Q: What does r2SCAN meta-GGA give for a Zn atom (bonded to 4 O; 2.40 Å from the defect) at interstitial H (charge -1; as a hydroxyl; nearest metals Zn at 2.4 Å, Ga at 2.5 Å, Ga at 2.6 Å, Zn at 2.6 Å and Ga at 2.9 Å) in a-Ga-Zn-O (cation ratio Ga:Zn = 1:1) (remark: such values missed their lab check; a learned potential made the glass; metals trap two of the electrons; the sign means little, as η is near 1)?
A: The zinc-67 quadrupolar coupling C_Q is 16.0 MHz and the ηQ is 0.94.

Q: What does HSE06 on r2SCAN geometries give for a Zn atom (bonded to 4 O; 2.64 Å from the defect) at an O vacancy (charge +2; the missing O was bonded to 2 In and 1 Zn; nearest metals In at 2.1 Å, Zn at 2.2 Å, In at 2.3 Å, Zn at 2.6 Å and Zn at 3.2 Å) in a-In-Zn-O (cation ratio In:Zn = 1:2) (remark: such values missed their lab check; a learned potential made the glass)?
A: The zinc-67 quadrupolar coupling C_Q is 28.4 MHz.

Task: estimate the LAK on r2SCAN geometries result for a Zn atom (bonded to 4 O; 2.00 Å from the defect) at an O vacancy (charge +2; the missing O was bonded to 2 In and 2 Zn; nearest metals In at 1.8 Å, Zn at 2.0 Å, Zn at 2.3 Å, In at 3.0 Å and Ga at 3.3 Å) in amorphous indium gallium zinc oxide with an atomic ratio of In:Ga:Zn = 2:3:1 (remark: such values missed their lab check; a learned potential made the glass).
Answer: zinc-67 quadrupolar coupling C_Q 33.2 MHz

Q: What does r2SCAN meta-GGA give for a Zn atom (bonded to 4 O; 3.87 Å from the defect) at interstitial H (charge -1; as a hydroxyl; nearest metals In at 2.5 Å, In at 2.7 Å, In at 2.8 Å, In at 2.8 Å and In at 3.1 Å) in a-In-Zn-O (cation ratio In:Zn = 1:1) (remark: such values missed their lab check; a learned potential made the glass; it may ionize in a larger cell; metals trap two of the electrons, and in HSE06 such forms are almost never as stable as charge +1)?
A: The zinc-67 quadrupolar coupling C_Q is -14.6 MHz and the ηQ is 0.81.

Task: estimate the HSE06 on r2SCAN geometries result for a Zn atom (bonded to 5 O; to 4 O without the defect; 2.72 Å from the defect) at an O vacancy holding two H (charge 0; as two H on metals; the missing O was bonded to 2 In and 1 Zn; nearest metals Zn at 2.0 Å, In at 2.2 Å, In at 2.5 Å, Zn at 2.7 Å and In at 3.5 Å) in a-In-Zn-O (cation ratio In:Zn = 5:1) (remark: such values missed their lab check; a learned potential made the glass; includes a lasting rearrangement of the glass).
Answer: zinc-67 quadrupolar coupling C_Q -18.0 MHz

Task: estimate the LAK on r2SCAN geometries result for a Zn atom (bonded to 4 O; 2.48 Å from the defect) at interstitial H (charge -1; as a hydroxyl; nearest metals Zn at 2.3 Å, Zn at 2.3 Å, Zn at 2.5 Å, Zn at 2.6 Å and Zn at 2.8 Å) in amorphous indium gallium zinc oxide with an atomic ratio of In:Ga:Zn = 2:1:3 (remark: such values missed their lab check; a learned potential made the glass; metals trap two of the electrons, and in HSE06 such forms are almost never as stable as charge +1; includes a lasting rearrangement of the glass; the sign means little, as η is near 1).
Answer: zinc-67 quadrupolar coupling C_Q 17.6 MHz

Task: estimate the LAK on r2SCAN geometries result for a Zn atom (bonded to 4 O; 2.55 Å from the defect) at an O vacancy (charge +2; the missing O was bonded to 4 Zn; nearest metals Zn at 2.1 Å, Zn at 2.4 Å, Zn at 2.6 Å, Zn at 3.0 Å and Ga at 3.2 Å) in amorphous Ga-Zn oxide (Ga:Zn = 1:5) (remark: such values missed their lab check; a learned potential made the glass; includes a lasting rearrangement of the glass; the sign means little, as η is near 1).
Answer: zinc-67 quadrupolar coupling C_Q 38.1 MHz

Task: estimate the r2SCAN meta-GGA result for a Zn atom (bonded to 4 O; 3.76 Å from the defect) at an O vacancy (charge +2; the missing O was bonded to 2 In and 1 Ga; nearest metals Ga at 2.0 Å, In at 2.4 Å, In at 2.4 Å, Zn at 3.1 Å and Ga at 3.3 Å) in amorphous indium gallium zinc oxide with an atomic ratio of In:Ga:Zn = 2:1:2 (remark: such values missed their lab check; a learned potential made the glass).
Answer: zinc-67 quadrupolar coupling C_Q 25.5 MHz and ηQ 0.26

Task: estimate the r2SCAN with semicore states result for a Zn atom (bonded to 4 O at 1.91 to 2.08 Å) in amorphous indium gallium zinc oxide with an atomic ratio of In:Ga:Zn = 1:3:6 (pristine structure from quench run 6) (remark: such values missed their lab check; a learned potential made the glass).
Answer: zinc-67 quadrupolar coupling C_Q -23.7 MHz

Q: What does LAK on r2SCAN geometries give for a Zn atom (bonded to 4 O; 2.04 Å from the defect) at an O vacancy with one H 4.1 Å away (charge +1; as H on metal; the missing O was bonded to 2 Ga and 1 Zn; the metals nearest to the vacant site are Zn at 2.0 Å, Ga at 2.5 Å, Ga at 3.3 Å, In at 3.6 Å and In at 3.7 Å) in low-density non-crystalline InGaZnO4 (mass density 4.75 g/cm³) (remark: such values missed their lab check; a learned potential made the glass; includes a lasting rearrangement of the glass)?
A: The zinc-67 quadrupolar coupling C_Q is -32.2 MHz.

Q: What does r2SCAN meta-GGA give for a Zn atom (bonded to 4 O; 3.24 Å from the defect) at interstitial H (charge -1; as a hydroxyl; nearest metals Ga at 2.5 Å, Ga at 2.8 Å, Ga at 2.8 Å, Ga at 2.8 Å and Zn at 3.2 Å) in a-Ga-Zn-O (cation ratio Ga:Zn = 5:1) (remark: such values missed their lab check; a learned potential made the glass; metals trap two of the electrons)?
A: The zinc-67 quadrupolar coupling C_Q is 24.7 MHz and the ηQ is 0.69.

Task: estimate the LAK on r2SCAN geometries result for a Zn atom (bonded to 4 O; to 5 O without the defect; 2.24 Å from the defect) at an O vacancy (charge +2; the missing O was bonded to 1 In, 1 Ga and 1 Zn; nearest metals Zn at 2.2 Å, In at 2.4 Å, Ga at 2.7 Å, Ga at 3.2 Å and Ga at 3.8 Å) in amorphous In-Ga-Zn oxide (In:Ga:Zn = 1:4:1) (remark: such values missed their lab check; a learned potential made the glass).
Answer: zinc-67 quadrupolar coupling C_Q -10.8 MHz

Task: estimate the LAK on r2SCAN geometries result for a Zn atom (bonded to 5 O; 3.58 Å from the defect) at an O vacancy holding one H (charge +1; as H on metal; the missing O was bonded to 1 Ga and 3 Zn; nearest metals Ga at 1.8 Å, Zn at 2.3 Å, Zn at 2.4 Å, Zn at 2.5 Å and Zn at 3.6 Å) in amorphous Ga-Zn oxide (Ga:Zn = 1:2) (remark: such values missed their lab check; a learned potential made the glass).
Answer: zinc-67 quadrupolar coupling C_Q 13.8 MHz

Q: What does r2SCAN with semicore states give for a Zn atom (bonded to 4 O at 1.97 to 2.05 Å) in amorphous In-Ga-Zn oxide (In:Ga:Zn = 3:1:1) (defect-free, quenched sample 5) (remark: such values missed their lab check; a learned potential made the glass)?
A: The zinc-67 quadrupolar coupling C_Q is 15.2 MHz.

Task: estimate the LAK on r2SCAN geometries result for a Zn atom (bonded to 4 O; 3.69 Å from the defect) at interstitial H (charge -1; as a hydroxyl; nearest metals Zn at 2.4 Å, Zn at 2.4 Å, Zn at 2.6 Å, Zn at 2.8 Å and In at 2.9 Å) in a-In-Zn-O (cation ratio In:Zn = 1:5) (remark: such values missed their lab check; a learned potential made the glass; it may ionize in a larger cell; metals trap two of the electrons, and in HSE06 such forms are almost never as stable as charge +1; the sign means little, as η is near 1).
Answer: zinc-67 quadrupolar coupling C_Q -18.4 MHz

Q: What does LAK on r2SCAN geometries give for a Zn atom (bonded to 4 O; 4.00 Å from the defect) at an O vacancy (charge 0; the missing O was bonded to 4 Zn; nearest metals Zn at 1.5 Å, Zn at 1.6 Å, Zn at 1.7 Å, Zn at 2.9 Å and Zn at 3.2 Å) in amorphous indium gallium zinc oxide with an atomic ratio of In:Ga:Zn = 5:1:6 (remark: such values missed their lab check; a learned potential made the glass; the sign means little, as η is near 1)?
A: The zinc-67 quadrupolar coupling C_Q is 22.0 MHz.